Computed values

| crystal | space group | method | energy of mixing from Co3Ge and Co3Si in the Pm-3m structure [meV/atom] | Poisson's ratio (Hill average) | longitudinal speed of sound in a polycrystal [km/s] | transverse speed of sound in a polycrystal [km/s] | elastic Debye temperature [K] |
|---|---|---|---|---|---|---|---|
| cubic Co6SiGe | Fm-3m, no. 225 | GGA-PBEsol | 5.514 | 0.289 | 6.759 | 3.683 | 559.6 |